DFT (r2SCAN) gives the (041) surface of Mg2CdIn5 (Pbam) a surface energy of 0.41 J/m2.

r2SCAN+rVV10 predicts that the (210) surface plane of wurtzite-derived beryllium silicon nitride (remark: may be polar) has a surface energy of 3.04 J/m2.

DFT (r2SCAN) gives the (20-3) surface plane of Hf5O2N5 (#12) a surface energy of 1.71 J/m2.

r2SCAN+U gives the (001) surface of MgNiAs2O7 (P21/c) (remark: perhaps lowered by a distortion) a surface energy of 0.91 J/m2.

DFT (r2SCAN) gives the (10-2) surface plane of Dy2Hg3 (#11) a surface energy of 0.97 J/m2.

r2SCAN+rVV10 predicts that the (001) surface plane of Cs5ReO6 (#12) has a surface energy of 0.47 J/m2.

DFT (r2SCAN) predicts that the (061) surface plane of HoGeSi (#63) has a surface energy of 0.86 J/m2.

DFT (r2SCAN) predicts that the (010) surface of La2Pd4Cu3 (Cmce) has a surface energy of 1.24 J/m2.

DFT (r2SCAN) gives the (100) surface plane of Suzuki-type Li6MgBr8 a surface energy of 0.17 J/m2.

DFT (r2SCAN) predicts that the (201) surface plane of Ga3BO6 (#62) has a surface energy of 1.46 J/m2.

DFT (r2SCAN) predicts that the (111) surface of CePdIn4 (Cmcm) has a surface energy of 0.94 J/m2.

DFT (r2SCAN) predicts that the (110) surface plane of Pt3Si4 (#12) has a surface energy of 1.10 J/m2.

DFT (r2SCAN) predicts that the (211) surface plane of cubic magnesium stannide has a surface energy of 0.78 J/m2.

DFT (r2SCAN) gives the (311) surface plane of ordered GaSb0.125As0.875 (#216) a surface energy of 0.80 J/m2.

DFT (r2SCAN) gives the (110) surface of BaZn2O3 (Immm) a surface energy of 0.89 J/m2.

DFT (r2SCAN) gives the (001) surface plane of Y2Mo3Ge4 (#62) a surface energy of 1.66 J/m2.